Computed values

Calculations on CH2CHCHO(ads) on Rh(111) with rev-vdW-DF2 yield an adsorption-induced change in zero-point energy of 0.04 eV, an adsorbate net charge from Bader charge analysis of -0.45 e, a Δφ on adsorption at 1.01 nm² per adsorbate of -0.53 eV and a highest harmonic vibrational frequency of the adsorbate of 3048 cm-1. With rev-vdW-DF2, we obtain for c-[C(C(CH3)2)CHCHC(CH2)CHCH] adsorbed on Ru(0001) an adsorption-induced change in zero-point energy of -0.08 eV, an adsorbate net charge from Bader charge analysis of -0.64 e, a Δφ on adsorption at 1.59 nm² per adsorbate of -0.91 eV and a highest harmonic vibrational frequency of the adsorbate of 3085 cm-1. With rev-vdW-DF2, we obtain for CH3CN adsorbed on N/Ti-terminated TiN(100) an adsorption-induced change in zero-point energy of 0.03 eV, an adsorbate net charge from Bader charge analysis of -0.08 e, a Δφ on adsorption at 1.07 nm² per adsorbate of -1.22 eV and a highest harmonic vibrational frequency of the adsorbate of 3013 cm-1. Calculations on Al(CH3)F2(ads) on Mo(110) with rev-vdW-DF2 (remark: some starts fell apart, so it may be short-lived) yield an adsorption-induced change in zero-point energy of 0.01 eV, an adsorbate net charge from Bader charge analysis of -0.36 e, a Δφ on adsorption at 1.12 nm² per adsorbate of 0.02 eV and a highest harmonic vibrational frequency of the adsorbate of 3026 cm-1. With rev-vdW-DF2, we obtain for CH3NH2(ads) on Mo3Si(110) with Si termination an adsorption-induced change in zero-point energy of 0.09 eV, an adsorbate net charge from Bader charge analysis of 0.07 e, a Δφ on adsorption at 1.35 nm² per adsorbate of -0.63 eV and a highest harmonic vibrational frequency of the adsorbate of 3405 cm-1. With rev-vdW-DF2, we obtain for adsorbed CH3CH2CH3 on Al/Sc-terminated Al3Sc(111) an adsorption-induced change in zero-point energy of 0 eV, an adsorbate net charge from Bader charge analysis of -0.09 e, a Δφ on adsorption at 1.16 nm² per adsorbate of -0.30 eV and a highest harmonic vibrational frequency of the adsorbate of 3002 cm-1. With rev-vdW-DF2, we obtain for Ni(EtCp)2 adsorbed on Ni/Si-terminated NiSi(111) an adsorption-induced change in zero-point energy of 0.04 eV, an adsorbate net charge from Bader charge analysis of -0.92 e, a Δφ on adsorption at 1.54 nm² per adsorbate of -0.60 eV and a highest harmonic vibrational frequency of the adsorbate of 3152 cm-1. Calculations on C2H6/t-MoSi2(112) (Si-terminated) with rev-vdW-DF2 yield an adsorption-induced change in zero-point energy of 0.01 eV, an adsorbate net charge from Bader charge analysis of -0.03 e, a Δφ on adsorption at 1.24 nm² per adsorbate of -0.05 eV and a highest harmonic vibrational frequency of the adsorbate of 3006 cm-1.